Calculated properties

Sr₃CaPb₂Ti₂O₁₂ in P4̄ | MACE-MPA-0 (machine-learned potential) (remark: doubtful: the cell and its end members may not have kept one structure) | formation energy referenced to the I4/m phases of Sr₂PbTiO₆ and Ca₂PbTiO₆: 1.313 meV atom⁻¹